Computed values

Cu₇As (space group Pmmn) by r²SCAN+rVV10 => g(EF) 0.30 per eV per atom
Nb5Cu (space group P4/mmm) by r2SCAN => g(EF) 1.01 per eV per atom
Au₄CuPd₇ (space group P1̄) by r2SCAN => g(EF) 0.84 per eV per atom
Ga₂InY (space group P4/mmm) by r2SCAN => g(EF) 0.37 per eV per atom